DFT results

| Compound | Case | Functional | d_min(Si-W) at the Si solute [Å] | net atomic charge of the Si solute (Bader) [e] | Voronoi cell volume of the Si solute [Å³] |
|---|---|---|---|---|---|
| bcc W Σ11 (113)[1-10] symmetric tilt grain boundary containing Si | ground-state solute position, one solute per 1.00 nm² of boundary | r2SCAN meta-GGA | 2.50 | -0.52 | 14.3 |